Calculated properties

compound	system	theory	E_HOMO − E_vac (atom side) [eV]	LUMO level, with the atom-side vacuum level as zero [eV]
one Sr atom on a free-standing 1H-MoTe2 monolayer with a top-bottom Te vacancy pair at the closest possible separation	adsorption site, 61-atom periodic sheet	HSE06+rVV10 on r2SCAN+rVV10 geometries	-4.54	-3.34